First-principles data

Mg2SiO4 [P-3m1], Au substituting for Si, 1 in 6 | HSE06 | theoretical gap between the highest occupied and lowest unoccupied levels 2.720 eV | total magnetization of the cell 1 μ_B | highest spin magnetic moment among all atomic sites 0.628 μ_B
HfGeS [P4/nmm, No. 129], gallium dopant on a germanium site, on 1 of 8 sublattice sites | HSE06 | theoretical gap between the highest occupied and lowest unoccupied levels 0.000 eV
spinel Ni2GeO4, rhodium dopant on a germanium site, on 1 of 4 sublattice sites | HSE06 | theoretical gap between the highest occupied and lowest unoccupied levels 1.396 eV | total magnetization of the cell 15 μ_B | highest spin magnetic moment among all atomic sites 1.720 μ_B
RbCl [R3m, No. 160], sulfur dopant on a chlorine site (site 2 of 2), doped with 12.5% sulfur | CAM-B3LYP | theoretical gap between the highest occupied and lowest unoccupied levels 5.182 eV | total magnetization of the cell 1 μ_B
CdHg2SSe2 [Cm, No. 8], arsenic dopant on a sulfur site, on 1 of 6 sublattice sites | HSE06 (remark: doubtful: the moment doesn't fit the electron count, so bands are partly filled on this k-mesh) | theoretical gap between the highest occupied and lowest unoccupied levels 0.000 eV | total magnetization of the cell 0.750 μ_B | highest spin magnetic moment among all atomic sites 0.210 μ_B
ordered Cd0.75Hg0.25S0.5Te0.5 [R3m, No. 160], chlorine dopant on a sulfur site (next to 4 Cd), on 1 of 8 sublattice sites | r²SCAN | theoretical gap between the highest occupied and lowest unoccupied levels 0.000 eV
Sr6CSeCl6 [P4/mmm, No. 123], neutral chlorine vacancy (site 1 of 3), supercell size: 28 atoms | vdW-DF2 (remark: doubtful: the moment doesn't fit the electron count, so bands are partly filled on this k-mesh) | theoretical gap between the highest occupied and lowest unoccupied levels 0.000 eV
CsKS [P4/nmm, No. 129], neutral cesium vacancy, supercell size: 24 atoms | RS-DDH (remark: doubtful: the run may have ended in a false, metastable or unconverged electronic or spin state) | theoretical gap between the highest occupied and lowest unoccupied levels 0.000 eV
Cu2SnSSe2 [Cm, No. 8], arsenic dopant on a sulfur site, on 1 of 6 sublattice sites | TASK | theoretical gap between the highest occupied and lowest unoccupied levels 0.000 eV
3R-LaCuO2, chromium dopant on a copper site, on 1 of 8 sublattice sites | LDA | theoretical gap between the highest occupied and lowest unoccupied levels 0.388 eV
Na2FeBr4 [Cmmm, No. 65], selenium dopant on a bromine site (4-fold site), on 1 of 16 sublattice sites | HSE06 | theoretical gap between the highest occupied and lowest unoccupied levels 1.941 eV | total magnetization of the cell 17 μ_B | highest spin magnetic moment among all atomic sites 3.863 μ_B
Sr4IrO6 [R-3c, No. 167], bromine dopant on an oxygen site, on 1 of 24 sublattice sites | PBE0 | theoretical gap between the highest occupied and lowest unoccupied levels 2.209 eV | total magnetization of the cell 3 μ_B | highest spin magnetic moment among all atomic sites 0.584 μ_B